Simulation summary

With r2SCAN meta-GGA, we obtain for MgMoIr2 intermetallic (#123) a lattice constant a of 2.869 Å, a lattice constant c of 7.239 Å, a density of 14.06 g/cm³ and a mean distance to the nearest neighbour of 2.707 Å.
Calculations on CaIrO3-type magnesium metagermanate (uniaxially strained by +2.25% along [010]) with r2SCAN meta-GGA yield a lattice constant a of 2.806 Å, a lattice constant b of 9.552 Å, a lattice constant c of 6.896 Å, a density of 5.208 g/cm³, a mean distance to the nearest neighbour of 1.934 Å and a shortest distance from O to its first shell of neighbours of 1.898 Å. When unstrained MgGeO3 (ilmenite, R-3) is measured, the density is 4.97 g/cm³.
Calculations on AlB5P5As (#6) (uniaxially strained by +1% along [010]) with r2SCAN meta-GGA yield a lattice constant a of 5.831 Å, a lattice constant b of 3.356 Å, a lattice constant c of 8.256 Å, a density of 3.195 g/cm³, a mean distance to the nearest neighbour of 2.018 Å and a shortest distance from P to its first shell of neighbours of 1.966 Å.
Calculations on the magnesium indium gallium sulfide MgInGa4S8 (#216) (uniaxially strained by -3% along [111]) with r2SCAN meta-GGA yield a lattice constant a of 10.36 Å, a density of 4.037 g/cm³, a mean distance to the nearest neighbour of 2.443 Å, a shortest distance from Ga to its first shell of neighbours of 2.449 Å, a longest distance from Ga to its first shell of neighbours of 2.532 Å and a mean transverse strain of 0.895 %.
With r2SCAN meta-GGA, we obtain for ordered Al0.5Ga0.5SbO4 (#3) (under biaxial strain of -1% in the (001) plane) a lattice constant a of 4.457 Å, a lattice constant b of 5.450 Å, a lattice constant c of 5.013 Å, a density of 6.386 g/cm³, a mean distance to the nearest neighbour of 1.924 Å and a shortest distance from O to its first shell of neighbours of 1.900 Å.
With r2SCAN meta-GGA, we obtain for ordered Mg0.5Zn0.5Te (#115) (under biaxial strain of -1.5% in the (001) plane) a lattice constant a of 4.365 Å, a lattice constant c of 12.89 Å, a density of 4.665 g/cm³, a mean distance to the nearest neighbour of 2.699 Å, a shortest distance from Te to its first shell of neighbours of 2.655 Å and a longest distance from Te to its first shell of neighbours of 2.773 Å.
With r2SCAN meta-GGA, we obtain for pyrite-type cadmium peroxide a lattice constant a of 5.313 Å, a density of 6.395 g/cm³, a mean distance to the nearest neighbour of 1.760 Å, a shortest distance from Cd to its first shell of neighbours of 2.309 Å and a longest distance from Cd to its first shell of neighbours of 2.309 Å. As measured, it has a = 5.313 Å (cubic).
With r2SCAN meta-GGA, we obtain for ordered BaSe0.25Te0.75 (#65) a lattice constant a of 9.852 Å, a lattice constant b of 13.92 Å, a lattice constant c of 4.920 Å, a density of 4.975 g/cm³, a mean distance to the nearest neighbour of 3.446 Å and a shortest distance from Te to its first shell of neighbours of 3.482 Å.